cubic perovskite SrNbO3, +2% uniaxial strain along [001], other dimensions held
functional: PET-OMat-S (machine-learned potential)
energy relative to the unstrained cell: 5.038 meV/atom
uniaxial stress, positive in tension: 5.729 GPa

TiGeSiO6 (P2), -2% biaxial strain in the (001) plane
functional: MACE-MPA-0 (machine-learned potential)
energy relative to the unstrained cell: 5.427 meV/atom
mean in-plane stress, positive in tension: -2.568 GPa